Crystal & Space group & Functional & Result \\
\hline
CTh2 & No. 164 & r2SCAN meta-GGA & density 10.62 g/cm³; energy above competing phases 30 meV/atom; cohesive energy 6.77 eV/atom; states at Fermi level 0.69 per eV per atom \\
I-Cu2S4W & - & r²SCAN+rVV10 & density 4.96 g/cm³; energy above competing phases 39 meV/atom; cohesive energy 4.64 eV/atom \\